Calculated properties

- aqueous [Co(C6H15NO3)(H2O)2]²⁺, distorted octahedral, quartet, ligand bound by 3 alcohol OH and 1 amine N, protonated at coordinated alcohol O ×3; ligand, in any protonation state: triethanolamine: B3LYP-D4/C-PCM with no outer waters shortest bond length from Co to the ligand's alcohol OH 2.102 Å, longest bond length from Co to the ligand's alcohol OH 2.135 Å, Co-N(amino) bond length 2.198 angstrom, shortest Co–O(aqua) bond length 2.095 angstrom, Co–H2O bond length (max) 2.204 angstrom